Simulation summary

Q: What does HSE06@PBE give for ordered Cd0.5Zn0.5S (R3m)?
A: The calculated E_g^dir is 2.306 eV.